Calculations on a neutral vacant Ge site (Va_Ge) in KAgGeF₆ in F4̄3m, No. 216 (36-atom cell, μi = μi(pure element)) with PBEsol+D3(BJ) (remark: doubtful: it includes the strain energy of another functional's geometry) yield a formation enthalpy of 9.19 eV.
With DFT (r2SCAN), we obtain for YNiAl(101̄0) in P6̄2m, No. 189 (thickness t = 6.0 Å) a work function Φ of 2.87 eV.
With rSCAN, we obtain for Al (aluminium) in Fm3̄m, No. 225 a density of electronic states g(E) within roughly 0.2 eV on either side of the Fermi level of 0.359 states/eV per atom and a mean carrier speed at the Fermi energy of 15.44 10⁵ m/s.
Calculations on Au (gold) in Fm3̄m, No. 225 with LAK yield a density of electronic states g(E) within roughly 0.4 eV on either side of the Fermi level of 0.289 states/eV per atom.
With DFT (r2SCAN), we obtain for an I atom occupying a S lattice site (I_S) (next to 2 Cd and 4 Mg) in ordered Mg₀.₅Cd₀.₅S in P4/mmm, No. 123 (1 of 16 replaced) a unit-cell edge length a of 3.812 Å, a c of 5.448 Å, an average of the 6 shortest interatomic distances from the doping site of 2.923 Å and a relative change in mean atomic volume of 3.399 %.
Calculations on a neutral vacant Al site (Va_Al) in PtCuAl₄ in I422, No. 97 (24-atom cell, μi = μi(pure element)) with DFT (PBEsol) yield a formation enthalpy of 1.61 eV.
With HSE03, we obtain for an isolated sheet of BiSbSe₂Te in R3m, No. 160 (3-layer slab) (remark: doubtful: the run may have ended in a false, metastable or unconverged electronic or spin state) an E_vac − E_VBM of 5.58 eV.
Calculations on a (110) slab of FeCo (thickness ~10 Å, Ru replacing the outermost Co atoms) with WC yield a net magnetic moment μ of 1.94 μB per atom.
With DFT (r2SCAN), we obtain for Ge substituting for Ga in a sheet of InGaS2 (11.1% Ge) a vertical distance between the top and bottom atoms of 4.915 Å, an average of the 4 shortest interatomic distances from the doping site of 2.536 Å and a relative change in area per atom of 1.147 %.
Calculations on a neutral vacant Al site (Va_Al) (6-fold site) in Pt₂Al₃ in P3̄m1, No. 164 (periodic cell with 30 atoms) with DFT (PBEsol) yield a density of electronic states g(E) within roughly 0.4 eV on either side of the Fermi level of 0.227 states/eV per atom.
Calculations on GaAl2As2P in P3m1 with PET-MAD-S 1.6 (machine-learned potential) yield a formation energy from the elements of -0.59 eV/atom.
Calculations on a C atom occupying a N lattice site (C_N) (next to 1 In, 4 Sc and 1 Y) in Y₂Sc₂InN₅ in I4/mmm, No. 139 (with 10% carbon) with DFT (PBE) (remark: doubtful: the moment doesn't fit the electron count, so bands are partly filled on this k-mesh) yield a net spin magnetization integrated over the cell of 0.756 μ_B and a largest single-site spin moment (m_max) of 0.317 μ_B.